DFT results

Crystal & Space group & Functional & Result \\
\hline
La2Pd2Ga & C2/m & r2SCAN & unscreened Drude plasma energy 2.86 eV; lowest bare plasma energy over all polarisations 2.18 eV; lowest bulk plasmon energy 12.17 eV; localized surface plasmon resonance quality factor −ε1/ε2 at 633 nm 0.53; solar absorptivity of the opaque material 39 %; luminous transmittance T_lum for a 10 nm thin film 35 % \\
Ga2Pt3S2 & R-3m & r2SCAN & unscreened Drude plasma energy 2.85 eV; lowest bulk plasmon energy 20.20 eV; localized surface plasmon resonance quality factor −ε1/ε2 at 633 nm 0.19; solar absorptivity of the opaque material 48 %; luminous transmittance T_lum for a 10 nm thin film 37 %; energy width ΔE of the hyperbolic window 0.00 eV \\
ScYLa2O & P4/mmm & r2SCAN+rVV10 & unscreened Drude plasma energy 3.76 eV; lowest bare plasma energy over all polarisations 3.65 eV; lowest bulk plasmon energy 9.31 eV; localized surface plasmon resonance quality factor −ε1/ε2 at 633 nm 0.44; solar absorptivity of the opaque material 37 %; luminous transmittance T_lum for a 10 nm thin film 28 % \\
CaLaCu & Cmcm & r2SCAN & unscreened Drude plasma energy 3.03 eV; lowest bare plasma energy over all polarisations 2.72 eV; lowest bulk plasmon energy 10.31 eV; localized surface plasmon resonance quality factor −ε1/ε2 at 633 nm 0.82; solar absorptivity of the opaque material 37 %; luminous transmittance T_lum for a 10 nm thin film 47 % \\